First-principles data

compound & symmetry & case & method & result \\
\hline
SrAgAuIn intermetallic & #160 & - & r²SCAN & shear modulus 22.0 GPa; Young's modulus 57.0 GPa; Poisson ratio 0.30; density 8.17 g/cm³; hydrostatic bulk modulus 40.6 GPa; universal anisotropy index 1.0 \\
barium palladium indium antimonide Ba$_{2}$Pd$_{3}$InSb$_{4}$ & #115 & - & r²SCAN+rVV10 & resistivity times mean free path along worst axis 69.1 ×10⁻¹⁶ Ω m² \\
WAl5 & R-3c & - & r²SCAN & nearest neighbours (Al–Al) 2.71 Å; nearest neighbours (W–Al) 2.72 Å \\
TiRuAl intermetallic & #63 & - & r²SCAN & nearest neighbours (Ti–Ru) 2.58 Å; nearest neighbours (Ru–Al) 2.63 Å \\
barium yttrium gallium oxide Ba$_{3}$YGa$_{2}$O$_{8}$ & #12 & - & HSE & calculated band gap 2.63 eV \\
Nb$_{2}$VPd$_{9}$ intermetallic & #123 & - & r²SCAN & nearest neighbours (Nb–Pd) 2.71 Å; nearest neighbours (Pd–Pd) 2.76 Å; nearest neighbours (V–Pd) 2.78 Å \\
sodium thallium iron iodide NaTlFe$_{2}$I$_{8}$ & #12 & - & HSE & calculated least direct gap 2.07 eV; calculated band gap with spin-orbit coupling 1.93 eV \\
sodium tin fluoride Na$_{2}$SnF$_{6}$ & #136 & Mössbauer signal from 119Sn nuclei & r²SCAN & isomer shift against CaSnO3 or SnO2 (Sn) -0.30 mm/s; quadrupole splitting (Sn) 0.30 mm/s; field gradient Vzz (Sn) 3.15 ×10²¹ V/m²; field gradient's asymmetry (Sn) 0.99 \\
magnesium gold fluoride MgAuF$_{6}$ & #148 & - & r²SCAN & effective density of valence states at 300 K 4.5e+20 per cm³; distance to the next valence band of its spin 1.26 eV; distance to the valence top of the other spin 1.04 eV \\
MgNiIr$_{2}$ intermetallic & #12 & - & r²SCAN & formation energy -0.14 eV per atom \\
Cu5Zn7In & Imm2 & - & r²SCAN & mean Bader basin volume (Cu) 12.9 Å³; mean Bader basin volume (Zn) 13.7 Å³; mean Bader basin volume (In) 19.9 Å³ \\
MoOSeCl7 & P-1 & - & r²SCAN+U+rVV10 shifted to the HSE06 gap & refractive index at 589 nm (at 35° from a) 2.26; refractive index at 589 nm (at 18° from b) 2.30; refractive index at 589 nm (at 38° from c) 2.40 \\
C$_{15}$H$_{18}$INO & #2 & - & r²SCAN+rVV10 & volume 9.2 Å³ per atom \\
Sr$_{3}$Pt$_{8}$Ag intermetallic & #160 & - & r²SCAN & interband ε2 (3 eV) 11; interband ε2 (5 eV) 5.5 \\
Fe$_{2}$NiCu intermetallic & #47 & - & r²SCAN & log moment slope with log volume 0.44; hydrostatic bulk modulus 181 GPa \\
Sn$_{3}$Pd$_{2}$RhSc$_{2}$Y & #38 & - & r²SCAN & calculated band gap with spin-orbit coupling 0.00 eV \\
KNiAs & C2/m & - & r²SCAN+rVV10 & permittivity at 633 nm (ε1) 0.26; permittivity at 633 nm (ε2) 2.9 \\
magnesium platinum germanide Mg$_{3}$Pt$_{2}$Ge$_{2}$ & #57 & - & r²SCAN & plasma frequency 3.06 eV; rms Fermi velocity 5.31 ×10⁵ m/s; resistivity times mean free path 29.8 ×10⁻¹⁶ Ω m²; lowest plasma frequency 2.37 eV; highest plasma frequency 3.95 eV; resistivity times mean free path along best axis 18.7 ×10⁻¹⁶ Ω m² \\
rock-salt LuTe & - & - & r²SCAN+rVV10 & mean Bader basin volume (Lu) 16.3 Å³; mean Bader basin volume (Te) 37.4 Å³ \\
thallium actinium chloride TlAcCl & #166 & - & r²SCAN+rVV10 & formation energy -1.57 eV per atom \\
Sc$_{4}$NiIn$_{12}$ intermetallic & #229 & - & r²SCAN & formation energy -0.34 eV per atom \\
ordered TiGe$_{0.5}$Si$_{1.5}$ & #59 & - & r²SCAN & elastic constant (C44) 119 GPa; elastic constant (C55) 105 GPa; elastic constant (C66) 132 GPa \\
cerium praseodymium neodymium nitride Ce$_{3}$PrNd$_{2}$N$_{6}$ & #12 & - & r²SCAN & volume 16.7 Å³ per atom \\
K$_{3}$SiTe$_{3}$ & #12 & - & r²SCAN+rVV10 & electron mass (at 7° from c) 0.44 m_e; electron mass (along b) 0.76 m_e; electron mass (at 7° from the normal to the bc plane) 0.82 m_e \\